DFT results

When the (001) monoclinic PdAu<sub>2</sub>Cu<sub>2</sub>Zn<sub>2</sub> surface (space group C2/m, #12) (film thickness 12.5 Å) is calculated with optB88-vdW, the work function is 4.60 eV.
We ran PET-OMAD-S (machine-learned potential) on neutral sulfur on the molybdenum site (S<sub>Mo</sub>) (site 1 of 2) in monoclinic VMo<sub>2</sub>NbS<sub>8</sub> (space group Cm, #8) (24-atom cell, chemical potentials of the pure elements) (remark: doubtful: it includes the strain energy of another functional's geometry) and found that its formation energy is 4.90 eV.
We ran PBEsol on trigonal Rh<sub>5</sub>Co<sub>8</sub>Ni<sub>3</sub> (space group P3m1, #156) and found that its density of states within about 0.4 eV of the Fermi level is 1.177 states/eV per atom, its spin polarisation near the Fermi level is -28.21 %, its shear modulus (Hill average) is 117.6 GPa, its Young's modulus (Hill average) is 304.8 GPa, its elastic constant C11 is 434.6 GPa and its elastic constant C12 is 177.9 GPa.
We ran HSE12 on Co substituting for Ru in La3Ru (space group Pnma) (1 in 8) and found that its density of states within about 0.4 eV of the Fermi level is 0.726 states/eV per atom.
When a neutral Au-on-Mg antisite (next to 2 Au, 4 Mg and 6 Pt) in Mg6Pt5Au (space group P2/m) (24-atom cell) is calculated with HSE06, the density of states within about 0.4 eV of the Fermi level is 0.189 states/eV per atom.
We ran r2SCAN on the (0001) hexagonal HfGe<sub>2</sub> surface (space group P6<sub>2</sub>22, #180) (film thickness 11.6 Å) and found that its mean distance to the nearest neighbour is 2.739 Å, its distance between the film's outermost nuclei is 9.377 Å and its shortest distance between two atoms is 2.721 Å.
We ran r²SCAN+rVV10 on a neutral P vacancy in HfNiP (space group Pnma) (24-atom cell) and found that its density of states within about 0.4 eV of the Fermi level is 0.476 states/eV per atom.
We ran mTASK on monoclinic Pb<sub>3</sub>SnS<sub>4</sub> (space group Pm, #6) and found that its computed widest gap near the Fermi level is 1.134 eV and its computed gap between filled and empty levels is 1.134 eV.
We ran LDA on a neutral zirconium vacancy (V<sub>Zr</sub>) in hexagonal Zr<sub>3</sub>SnTe<sub>8</sub> (space group P6<sub>3</sub>mc, #186) (24-atom cell, chemical potentials of the pure elements) (remark: doubtful: it includes the strain energy of another functional's geometry) and found that its formation energy is 3.42 eV.
When Ag2HfS2Te (space group C2/m) is calculated with HSE06, the formation energy is -0.79 eV per atom.
We ran r²SCAN+SOC on the (100) monoclinic Pt<sub>7</sub>Sn<sub>3</sub> surface (space group C2/m, #12) (film thickness 22.8 Å) and found that its surface energy is 0.94 J/m².
We ran rev-vdW-DF2 on Sc substituting for Hf (next to 3 Se and 3 Te) in Hf3TiSe4Te4 (space group P3m1) (1 in 9) and found that its density of states within about 0.4 eV of the Fermi level is 0.314 states/eV per atom.